Simulation summary

NaBiTc₂O₆ (R32, No. 155), bands: r2scan, kelvin: 600 / r2SCAN+DMFT on the frontier bands at 600 K, paramagnetic / long-lived local moment along one axis from paramagnetic DMFT on the frontier bands 2.8 μ_B
Sr7Ta4V2O21 (R32), u: 4.2, j: 0.47, bands: r2scan, kelvin: 600 / r2SCAN+DMFT on the frontier bands at 600 K with U = 4.2 eV and J = 0.47 eV, paramagnetic / long-lived local moment along one axis from paramagnetic DMFT on the frontier bands 1 μ_B